DFT results

| compound | space group | case | method | remark | result |
|---|---|---|---|---|---|
| monoclinic In2Al3Ga3As8 | C2 | - | PET-OMat-S (machine-learned potential) | - | volume 25.1 Å³ per atom |
| Si2N2O | Cmc21 | (110) surface, 9.4 Å film | PET-OMat-S (machine-learned potential) | - | surface energy 1.87 J/m² |
| willemite-II silicon nitride | I-43d | neutral interstitial H atom, 28-atom cell, Si-rich | GGA-PBEsol | - | defect formation energy 2.94 eV |
| rhombohedral ordered Ge1.5Si1.5N4 | R3 | O replacing N (next to 3 Si), 1 in 16 | GGA-PBE | doubtful: it includes the strain energy of another functional's geometry | substitution energy 0.38 eV |
| GeSiO4 | P21 | B substituting for Si, 1 in 4 | GGA-PBEsol | - | net spin moment of the cell 1 μB; largest spin moment on one atom 0.189 μB |
| Bi2SSeTe | R3m | - | SevenNet-l3i5+D3(BJ) (machine-learned potential) | - | bulk modulus 37 GPa |
| monoclinic SnPtSe4 | C2/m | sheet, 2 layers | GGA-PBE | - | electron affinity 4.73 eV |
| monoclinic In2GaAlO6 | Cm | neutral Al-on-In antisite (7-fold site), 30-atom cell | HSE06@PBE | - | calculated widest gap near the Fermi level 3.416 eV; calculated gap between filled and empty levels 3.416 eV |
| tetragonal LaMnAs | P4/nmm | - | LDA | - | net moment 0.32 μB per atom |
| Nb2W2SSe7 | P3m1 | neutral Nb vacancy (site 1 of 2), 48-atom cell | GFN1-xTB (tight binding) | - | density of states within about 0.4 eV of the Fermi level 0.566 states/eV per atom |
| trigonal ZnHgSSe(11-20) surface | P3m1 | 8.3 Å film | PBE+D3(BJ) | - | electron affinity 4.51 eV |
| GeSc2Te4 | I-4m2 | (100) surface, 8.7 Å film | GGA-PBE | doubtful: it includes the strain energy of another functional's geometry | surface energy 0.24 J/m² |